Computed values

Crystal, System, Theory, Remark, Vibrational zero-point energy [eV]
gaseous SbCl2⁻, "singlet, anion of: antimony dichloride", ωB97X-D3(BJ), a ground state's spin is unsure, 0.045